Simulation summary

r2SCAN gives Bi3Sc4 (I-43d, #220) a formation enthalpy of -0.75 eV/atom.